Q: What does r2SCAN + spin-orbit coupling + Boltzmann transport with a constant mean free path give for the zirconium cobalt boride ZrCo₃B₂ (R3̄m) (r²SCAN geometry) (remark: not checked against measurements)?
A: The [ρ(B) − ρ(0)]/ρ(0) (orbital, B ⊥ J, mean of three axes, Bλ = 100 T nm) is 1.3 %, the [ρ(B) − ρ(0)]/ρ(0) (orbital, B ⊥ J, mean of three axes, Bλ = 1000 T nm) is 31 %, the longitudinal orbital MR ratio [ρ(B) − ρ(0)]/ρ(0) at Bℓ = 100 T nm, three-axis mean is 0.57 % and the longitudinal orbital MR ratio [ρ(B) − ρ(0)]/ρ(0) at Bℓ = 1000 T nm, three-axis mean is 11 %.

Q: What does LAK + Boltzmann transport with a constant mean free path give for intermetallic PtAg₃ (Pm3̄m) (r²SCAN geometry) (remark: not checked against measurements)?
A: The [ρ(B) − ρ(0)]/ρ(0) (orbital, B ⊥ J, mean of three axes, Bλ = 100 T nm) is 1.4 %, the [ρ(B) − ρ(0)]/ρ(0) (orbital, B ⊥ J, mean of three axes, Bλ = 1000 T nm) is 23 %, the longitudinal orbital MR ratio [ρ(B) − ρ(0)]/ρ(0) at Bℓ = 100 T nm, three-axis mean is 0.19 % and the longitudinal orbital MR ratio [ρ(B) − ρ(0)]/ρ(0) at Bℓ = 1000 T nm, three-axis mean is 2.9 %.

Task: estimate the r2SCAN + Boltzmann transport with a constant mean free path result for intermetallic CuAuSn (I4/mmm) (r²SCAN geometry) (remark: not checked against measurements).
Answer: [ρ(B) − ρ(0)]/ρ(0) (orbital, B ⊥ J, mean of three axes, Bλ = 100 T nm) 1.9 %, [ρ(B) − ρ(0)]/ρ(0) (orbital, B ⊥ J, mean of three axes, Bλ = 1000 T nm) 40 %, longitudinal orbital MR ratio [ρ(B) − ρ(0)]/ρ(0) at Bℓ = 100 T nm, three-axis mean 0.65 % and longitudinal orbital MR ratio [ρ(B) − ρ(0)]/ρ(0) at Bℓ = 1000 T nm, three-axis mean 12 %

Task: estimate the r2SCAN + Boltzmann transport with a constant mean free path result for the hafnium palladium phosphide Hf₅Pd₉P₇ (Amm2) (r2SCAN cell and atomic positions, with b > c > a) (remark: not checked against measurements).
Answer: [ρ(B) − ρ(0)]/ρ(0) (orbital, B ⊥ J, mean of three axes, Bλ = 100 T nm) 3.2 %, [ρ(B) − ρ(0)]/ρ(0) (orbital, B ⊥ J, mean of three axes, Bλ = 1000 T nm) 72 %, longitudinal orbital MR ratio [ρ(B) − ρ(0)]/ρ(0) at Bℓ = 100 T nm, three-axis mean 1.2 % and longitudinal orbital MR ratio [ρ(B) − ρ(0)]/ρ(0) at Bℓ = 1000 T nm, three-axis mean 25 %

Task: estimate the r2SCAN + Boltzmann transport with a constant mean free path result for intermetallic La₂Cu₂In (P4/mbm) (r²SCAN geometry) (remark: not checked against measurements).
Answer: [ρ(B) − ρ(0)]/ρ(0) (orbital, B ⊥ J, mean of three axes, Bλ = 100 T nm) 3.1 %, [ρ(B) − ρ(0)]/ρ(0) (orbital, B ⊥ J, mean of three axes, Bλ = 1000 T nm) 56 %, longitudinal orbital MR ratio [ρ(B) − ρ(0)]/ρ(0) at Bℓ = 100 T nm, three-axis mean 1.3 % and longitudinal orbital MR ratio [ρ(B) − ρ(0)]/ρ(0) at Bℓ = 1000 T nm, three-axis mean 25 %

Task: estimate the r2SCAN + Boltzmann transport with a constant mean free path result for the bismuth iodide Bi₉I₂ (P2₁/m) (relaxed using the r2SCAN functional, b the shortest axis and c the longest) (remark: not checked against measurements; without dispersion, so weakly bound layers or chains may lie too far apart).
Answer: [ρ(B) − ρ(0)]/ρ(0) (orbital, B ⊥ J, mean of three axes, Bλ = 100 T nm) 4.1 %, [ρ(B) − ρ(0)]/ρ(0) (orbital, B ⊥ J, mean of three axes, Bλ = 1000 T nm) 100 %, longitudinal orbital MR ratio [ρ(B) − ρ(0)]/ρ(0) at Bℓ = 100 T nm, three-axis mean 2.4 % and longitudinal orbital MR ratio [ρ(B) − ρ(0)]/ρ(0) at Bℓ = 1000 T nm, three-axis mean 43 %

Q: What does r2SCAN + Boltzmann transport with a constant mean free path give for NiP3 (Im-3) (r2SCAN structure) (remark: not checked against measurements)?
A: The [ρ(B) − ρ(0)]/ρ(0) (orbital, B ⊥ J, mean of three axes, Bλ = 100 T nm) is 3.3 %, the [ρ(B) − ρ(0)]/ρ(0) (orbital, B ⊥ J, mean of three axes, Bλ = 1000 T nm) is 75 %, the longitudinal orbital MR ratio [ρ(B) − ρ(0)]/ρ(0) at Bℓ = 100 T nm, three-axis mean is 1.4 % and the longitudinal orbital MR ratio [ρ(B) − ρ(0)]/ρ(0) at Bℓ = 1000 T nm, three-axis mean is 25 %.

Q: What does HSE06 + Boltzmann transport with a constant mean free path give for LiPtAl2 (Fm-3m) (r2SCAN structure) (remark: not checked against measurements)?
A: The [ρ(B) − ρ(0)]/ρ(0) (orbital, B ⊥ J, mean of three axes, Bλ = 100 T nm) is 0.53 %, the [ρ(B) − ρ(0)]/ρ(0) (orbital, B ⊥ J, mean of three axes, Bλ = 1000 T nm) is 18 %, the longitudinal orbital MR ratio [ρ(B) − ρ(0)]/ρ(0) at Bℓ = 100 T nm, three-axis mean is 0.43 % and the longitudinal orbital MR ratio [ρ(B) − ρ(0)]/ρ(0) at Bℓ = 1000 T nm, three-axis mean is 15 %.

Q: What does r2SCAN + Boltzmann transport with a constant mean free path give for SrNiSn3 (I4mm) (r2SCAN structure) (remark: not checked against measurements)?
A: The [ρ(B) − ρ(0)]/ρ(0) (orbital, B ⊥ J, mean of three axes, Bλ = 100 T nm) is 2.4 %, the [ρ(B) − ρ(0)]/ρ(0) (orbital, B ⊥ J, mean of three axes, Bλ = 1000 T nm) is 51 %, the longitudinal orbital MR ratio [ρ(B) − ρ(0)]/ρ(0) at Bℓ = 100 T nm, three-axis mean is 1.6 % and the longitudinal orbital MR ratio [ρ(B) − ρ(0)]/ρ(0) at Bℓ = 1000 T nm, three-axis mean is 23 %.

Q: What does HSE06 + Boltzmann transport with a constant mean free path give for spinel CuRh₂S₄ (Fd3̄m) (r²SCAN geometry) (remark: not checked against measurements)?
A: The [ρ(B) − ρ(0)]/ρ(0) (orbital, B ⊥ J, mean of three axes, Bλ = 100 T nm) is 2.4 %, the [ρ(B) − ρ(0)]/ρ(0) (orbital, B ⊥ J, mean of three axes, Bλ = 1000 T nm) is 69 %, the longitudinal orbital MR ratio [ρ(B) − ρ(0)]/ρ(0) at Bℓ = 100 T nm, three-axis mean is 0.81 % and the longitudinal orbital MR ratio [ρ(B) − ρ(0)]/ρ(0) at Bℓ = 1000 T nm, three-axis mean is 11 %.

Q: What does r2SCAN + spin-orbit coupling + Boltzmann transport with a constant mean free path give for purple plague (AuAl2) (Fm-3m) (r2SCAN structure) (remark: not checked against measurements)?
A: The [ρ(B) − ρ(0)]/ρ(0) (orbital, B ⊥ J, mean of three axes, Bλ = 100 T nm) is 0.41 %, the [ρ(B) − ρ(0)]/ρ(0) (orbital, B ⊥ J, mean of three axes, Bλ = 1000 T nm) is 18 %, the longitudinal orbital MR ratio [ρ(B) − ρ(0)]/ρ(0) at Bℓ = 100 T nm, three-axis mean is 0.36 % and the longitudinal orbital MR ratio [ρ(B) − ρ(0)]/ρ(0) at Bℓ = 1000 T nm, three-axis mean is 12 %.

Q: What does r2SCAN + Boltzmann transport with a constant mean free path give for the iridium germanide IrGe₄ (P3₁21) (r²SCAN geometry) (remark: not checked against measurements)?
A: The [ρ(B) − ρ(0)]/ρ(0) (orbital, B ⊥ J, mean of three axes, Bλ = 100 T nm) is 2.5 %, the [ρ(B) − ρ(0)]/ρ(0) (orbital, B ⊥ J, mean of three axes, Bλ = 1000 T nm) is 100 %, the longitudinal orbital MR ratio [ρ(B) − ρ(0)]/ρ(0) at Bℓ = 100 T nm, three-axis mean is 1.4 % and the longitudinal orbital MR ratio [ρ(B) − ρ(0)]/ρ(0) at Bℓ = 1000 T nm, three-axis mean is 40 %.

Task: estimate the HSE06 + Boltzmann transport with a constant mean free path result for intermetallic YMgCu₄ (F4̄3m) (r²SCAN geometry) (remark: not checked against measurements).
Answer: [ρ(B) − ρ(0)]/ρ(0) (orbital, B ⊥ J, mean of three axes, Bλ = 100 T nm) 0.96 %, [ρ(B) − ρ(0)]/ρ(0) (orbital, B ⊥ J, mean of three axes, Bλ = 1000 T nm) 32 %, longitudinal orbital MR ratio [ρ(B) − ρ(0)]/ρ(0) at Bℓ = 100 T nm, three-axis mean 0.47 % and longitudinal orbital MR ratio [ρ(B) − ρ(0)]/ρ(0) at Bℓ = 1000 T nm, three-axis mean 12 %

Q: What does r2SCAN + Boltzmann transport with a constant mean free path give for lithium monoboride (LiB) (P6₃/mmc) (r²SCAN geometry) (remark: not checked against measurements; the lattice has imaginary phonons at 295 K in one or more functionals)?
A: The [ρ(B) − ρ(0)]/ρ(0) (orbital, B ⊥ J, mean of three axes, Bλ = 100 T nm) is 1.5 %, the [ρ(B) − ρ(0)]/ρ(0) (orbital, B ⊥ J, mean of three axes, Bλ = 1000 T nm) is 40 %, the longitudinal orbital MR ratio [ρ(B) − ρ(0)]/ρ(0) at Bℓ = 100 T nm, three-axis mean is 0.89 % and the longitudinal orbital MR ratio [ρ(B) − ρ(0)]/ρ(0) at Bℓ = 1000 T nm, three-axis mean is 15 %.

Q: What does HSE06 + Boltzmann transport with a constant mean free path give for intermetallic Lu₂NiSn₆ (Cmmm) (r2SCAN cell and atomic positions, with b > c > a) (remark: not checked against measurements)?
A: The [ρ(B) − ρ(0)]/ρ(0) (orbital, B ⊥ J, mean of three axes, Bλ = 100 T nm) is 3.2 %, the [ρ(B) − ρ(0)]/ρ(0) (orbital, B ⊥ J, mean of three axes, Bλ = 1000 T nm) is 79 %, the longitudinal orbital MR ratio [ρ(B) − ρ(0)]/ρ(0) at Bℓ = 100 T nm, three-axis mean is 1.5 % and the longitudinal orbital MR ratio [ρ(B) − ρ(0)]/ρ(0) at Bℓ = 1000 T nm, three-axis mean is 22 %.

Task: estimate the PBEsol + Boltzmann transport with a constant mean free path result for intermetallic Li₂IrGa (F4̄3m) (r²SCAN geometry) (remark: not checked against measurements).
Answer: [ρ(B) − ρ(0)]/ρ(0) (orbital, B ⊥ J, mean of three axes, Bλ = 100 T nm) 0.56 %, [ρ(B) − ρ(0)]/ρ(0) (orbital, B ⊥ J, mean of three axes, Bλ = 1000 T nm) 20 %, longitudinal orbital MR ratio [ρ(B) − ρ(0)]/ρ(0) at Bℓ = 100 T nm, three-axis mean 0.23 % and longitudinal orbital MR ratio [ρ(B) − ρ(0)]/ρ(0) at Bℓ = 1000 T nm, three-axis mean 5.3 %